Simulation summary

According to vdW-DF-cx, the (010) surface of PbCrO4 (Cmmm) (13.4 Å film) (remark: doubtful: it includes the strain energy of another functional's geometry) has an E$_{surf}$ of 0.72 J m-2. Experiment gives Co (Fm-3m) a mean surface energy of 2.282 J/m² (high temperature, near melting point). At the MACE-MPA-0 (machine-learned potential) level, the (111) surface of fcc Co (12.0 Å film) shows an E$_{surf}$ of 2.26 J m-2. At the PET-OMat-S (machine-learned potential) level, the (111) surface of L12 ZrIr$_{3}$ (9.2 Å film) shows an E$_{surf}$ of 2.12 J m-2. At the SevenNet-0 (machine-learned potential) level, the (11-20) surface of AgCuAl$_{2}$ (P-6m2, hexagonal) (4.3 Å film) shows an E$_{surf}$ of 0.98 J m-2. Experiment gives In (I4/mmm) a mean surface energy of 0.6 J/m². At the r²SCAN level, the (111) surface of bcc In (6.6 Å film) (remark: doubtful: it includes the strain energy of another functional's geometry) shows an E$_{surf}$ of 0.36 J m-2. According to PET-OMat-S (machine-learned potential), the (001) surface of Mg$_{2}$AgSn$_{2}$ (I4$_{1}$/amd, tetragonal) (5.2 Å film) has an E$_{surf}$ of 0.64 J m-2. At the MACE-MPA-0 (machine-learned potential) level, the (110) surface of PtNiCu$_{2}$ (Pmm2, orthorhombic) (6.3 Å film) shows an E$_{surf}$ of 1.38 J m-2. At the r2SCAN+SOC level, the (101) surface of TiSb$_{2}$ (I4/mcm, tetragonal) (8.7 Å film) (remark: doubtful: it includes the strain energy of another functional's geometry) shows an E$_{surf}$ of 0.91 J m-2.